Calculated properties

Q: What does B3LYP-D4/C-PCM give for the second intermediate in the aqueous cleavage of the Si-Si bond of SiHF2-SiH3 (a cluster model of silicon) by HF2⁻ with NH4⁺ (3 further explicit waters, etchant at 1 mol/L, its parts already together, associative path; at this point: adduct)?
A: The silicon–silicon separation along the bond to the leaving group is 2.388 Å.

Task: estimate the HSE06 on r2SCAN geometries result for a Zn atom (neighbours O at 1.88, 1.97 and 2.10 Å; H at 1.64 Å; nearest metal Zn at 2.64 Å; 1.61 Å from the defect) at an O vacancy holding one H (charge +1; as H on metal; the missing O was bonded to 1 Ga and 3 Zn; nearest metals Zn at 1.6 Å, Ga at 2.3 Å, Zn at 2.5 Å, Ga at 3.0 Å and Zn at 3.2 Å) in non-crystalline In–Ga–Zn oxide with [In]:[Ga]:[Zn] = 1:3:6 (remark: such values missed their lab check; a learned potential made the glass).
Answer: ⁶⁷Zn quadrupole coupling constant (C_Q) 35.6 MHz and ηQ 0.59

Q: What does G0W0@ωB97X-D3(BJ)//ωB97X-D3(BJ) give for gaseous YCl2(OEt) (name: dichloro(ethoxo)yttrium) (remark: not checked against measurements)?
A: The ionisation energy of occupied level 13, counted from the highest, degenerate levels grouped is 29.8 eV, the ionisation energy of occupied level 14, counted from the highest, degenerate levels grouped is 33.5 eV and the ionisation energy of occupied level 15, counted from the highest, degenerate levels grouped is 33.9 eV.

Q: What does transition-state theory with Eckart tunneling on PBE0-D3(BJ)//ωB97X-D3(BJ) give for Al(CH3)3 + Si2Cl6 → Al(SiCl3)(CH3)2 + SiCl3CH3 (silylation, gas phase) (remark: not checked against measurements)?
A: The log10(k∞/cm³ molecule⁻¹ s⁻¹) at 100 °C is -27.6, the log10(k∞/cm³ molecule⁻¹ s⁻¹) at 200 °C is -25.0, the log10(k∞/cm³ molecule⁻¹ s⁻¹) at 300 °C is -23.3 and the log10(k∞/cm³ molecule⁻¹ s⁻¹) at 400 °C is -22.0.

Q: What does r2SCAN ΔSCF on r2SCAN+rVV10 geometries give for a C atom (bonded to 2 C and F; one of 2 alike) of intact adsorbed hexafluorobutadiene on bare Ge(100) slab with p(2×2) dimer buckling (coverage 0.78 per nm²) (remark: not checked against measurements)?
A: The initial-state part of the C 1s shift (relative to C bonded to 2 C and F in gaseous C4F6) is -0.22 eV.

Task: estimate the DFT-PBEsol result for non-polar orthorhombic (Pbcn) HfO2 with Sc on 6.25% of the cation sites and compensating vacancies on 1.56% of the O sites (clamped to the polar phase's (001) plane at 0% biaxial strain, in its own lowest orientation, one quasi-random Hf30Sc2O63 cell) (remark: not checked against measurements).
Answer: relative energy with respect to the ferroelectric Pca2_1 film 88.7 meV per formula unit

Q: What does RPBE//rev-vdW-DF2 give for CHOH adsorbed on Ru(0001) precovered with 2.9 tmm per nm² (1.02 nm² cell, tmm: trimethylenemethane) (remark: the same calculation in rev-vdW-DF2 missed its lab check on clean surfaces; an adsorbed state may be short-lived)?
A: The E_f [CH4(g)/H2O(g)/H2(g) reference] is 3.00 eV and the E_ads − E_ads(clean surface), positive if weaker is 1.03 eV.

Q: What does rev-vdW-DF2 with HSE06 band edges give for interstitial Ru (Ru_i) in rhombohedral lanthanum aluminium oxide (with the pure elements as reservoirs) (remark: a lower state may be missing; not checked against measurements)?
A: The formation energy for EF in the middle of the band gap is 7.31 eV and the equilibrium charge state for a mid-gap Fermi level is 0.00 e.

Q: What does HSE06 ΔSCF on r2SCAN geometries give for a Ti dopant on a Hf site paired with a F dopant on an O site (Ti_Hf–F_O) in monoclinic hafnium(IV) oxide (charge +1, on the O site with 3 Hf at 2.04 to 2.14 Å, atom: F with 1 Ti at 2.14 Å, 2 Hf at 2.18 to 2.27 Å and 6 O at 2.48 to 2.76 Å, part of the defect) (remark: such values missed their lab check, which had only other elements)?
A: The F 1s core-level binding energy shift relative to substitutional F on the O site in charge state +1 is -0.47 eV.

Q: What does DD-PBE0 on HSE06 geometries give for Sc on Al's site next to a vacancy of N in wurtzite AlN in P63mc (charge +2, spin 1/2, about Cs symmetry, nucleus: Al with 4 N at 1.88 to 1.93 Å, 5.36 Å from the atom with the most spin, mean of 2 alike)?
A: The ²⁷Al quadrupolar coupling constant is 3.73 MHz and the spin-up minus spin-down electron count in the atom's Voronoi cell is 0.004 electrons.

Task: estimate the rev-vdW-DF2 result for Rh(CH2CHCH2)3* + O* → Rh(CH2CHCH2)2(CH2CHCH)* + OH* on Rh(211) predosed to 7.9 O per nm² (1.78 nm² cell) (remark: this method missed its lab check on clean surfaces' barriers; the barrier may be far too high, as the path may not begin at the reactant's lowest pose; the layer rearranges into a higher form than its reference, and a lower one may exist; it binds differently on the clean surface; the clean surface's cell may differ in width).
Answer: change in apparent activation energy relative to the clean surface, both measured from the gas phase 3.30 eV

Task: estimate the HSE06 on r2SCAN geometries result for an H atom (neighbours In at 1.85 Å (which has 4 O), In at 1.99 Å (4 O), In at 2.35 Å (4 O); nearest O at 2.44 and 2.61 Å) at an O vacancy with one H 2.5 Å away (charge -1; as H on metal; the missing O was bonded to 4 In; the metals nearest to the vacant site are In at 1.9 Å, In at 2.0 Å, In at 2.0 Å, In at 2.4 Å and In at 3.7 Å) in non-crystalline In–Ga–Zn oxide with [In]:[Ga]:[Zn] = 4:1:1 (remark: such values missed their lab check, which had only other elements; a learned potential made the glass; the structure isn't a minimum in HSE06; it may ionize in a larger cell; metals trap two of the electrons, and in HSE06 such forms are almost never as stable as charge +1; includes a lasting rearrangement of the glass).
Answer: nuclear quadrupole coupling constant C_Q of ²H 0.060 MHz and ηQ 0.37